Simulation summary

[EAM (force field)] L12 FeNi₃, (111) slab, d_slab = 8.1 Å: specific surface energy = 1.66 J/m2
[GGA-PBEsol] ordered Ta₀.₅Nb₀.₅ in Cmmm, (010) slab, d_slab = 13.9 Å: specific surface energy = 2.44 J/m2
[DFT-LDA] ordered Hg₀.₅Zn₀.₅Se in R3m, (112̄0) slab, d_slab = 4.1 Å: specific surface energy = 0.31 J/m2
[rev-vdW-DF2] ordered PdGe₀.₅Si₀.₅ in Pmn2₁, (100) slab, d_slab = 3.5 Å (remark: doubtful: it includes the strain energy of another functional's geometry): specific surface energy = 1.31 J/m2
[r²SCAN] PbAg in Pm3̄m, (110) slab, d_slab = 15.5 Å (remark: doubtful: it includes the strain energy of another functional's geometry): specific surface energy = 0.49 J/m2
[GGA-PBEsol] IrCo in C2/m, (001) surface, 17.3 Å film: specific surface energy = 3.36 J/m2
[r²SCAN] ordered In₀.₅Ga₀.₅ in Pm3̄m, (110) slab, d_slab = 7.5 Å: specific surface energy = 0.35 J/m2
[PBEsol+D3] rutile SnO2 in P42/mnm, (100) surface, 11.9 Å film (remark: doubtful: it includes the strain energy of another functional's geometry): specific surface energy = 1.58 J/m2
[MACE-MPA-0 (machine-learned potential)] NiPd₃ in C2/c, (001) slab, d_slab = 6.6 Å: specific surface energy = 1.41 J/m2
[GGA-PBE] AlBN₂ in Cm, (010) slab, d_slab = 4.0 Å: specific surface energy = 2.51 J/m2
[MACE-MPA-0 (machine-learned potential)] In5Sb4Bi in Imm2, (100) surface, 7.0 Å film: specific surface energy = 0.37 J/m2
[PET-MAD-S 1.6 (machine-learned potential)] orthorhombic SnPd, (100) slab, d_slab = 6.1 Å: specific surface energy = 1.21 J/m2
[GGA-PBEsol] ordered In₀.₄Ga₀.₆As in R3m, (112̄0) slab, d_slab = 8.2 Å: specific surface energy = 0.56 J/m2
[PBE+D3(BJ)] SnZnO₃ in C2/m, (001) slab, d_slab = 11.8 Å (remark: doubtful: it includes the strain energy of another functional's geometry): specific surface energy = 0.95 J/m2
[GGA-PBEsol] RuMoGe₂ in P2₁, (100) slab, d_slab = 14.7 Å: specific surface energy = 2.28 J/m2
[MACE-MPA-0 (machine-learned potential)] CsICl2 in R-3m, (11-20) surface, 6.0 Å film: specific surface energy = 0.05 J/m2